Calculated properties

## CuNiPt6 (space group I4/mmm)
DFT (r2SCAN) results
density: 18.81 g/cm³
mean distance to the nearest neighbour: 2.648 Å
lattice constant a: 3.892 Å
lattice constant c: 15.07 Å
mean distance from the Cu site to its 12 nearest neighbours: 2.659 Å

## tetragonal Cl6 Na2 Sc1 Tl1 (space group P4/mmm)
DFT (r2SCAN) results
density: 2.572 g/cm³
mean distance to the nearest neighbour: 2.731 Å
lattice constant a: 5.464 Å
lattice constant c: 10.98 Å
mean distance from the Na site to its 12 nearest neighbours: 3.792 Å